Computed values

Formula; System; Method; Remark; Core-level Al 2p binding-energy shift (relative to the perfect crystal) [eV]
sapphire (aluminum oxide); H_i-H_i associate, charge 0, atom: Al with 6 O at 1.90 to 1.96 Å, 2.0 Å from the defect; HSE06 ΔSCF on r2SCAN geometries; such values missed their lab check, which had only other elements; 0.27